First-principles data

| crystal | symmetry | functional | result | lab value |
|---|---|---|---|---|
| C12H10N2S2 | P21 | r²SCAN+rVV10 | hole mass (along b) 3.2 m_e; hole mass (along a) 11 m_e; hole mass (normal to the ab plane) 28 m_e | - |
| lead(II) selenide | I4/mmm | r²SCAN+rVV10 | hole mass (in the ab plane) 0.19 m_e; hole mass (along c) 0.61 m_e | PbSe (Fm-3m): hole mass 0.34 m_e (300 K); PbSe (halite, Fm-3m): hole mass 0.34 m_e |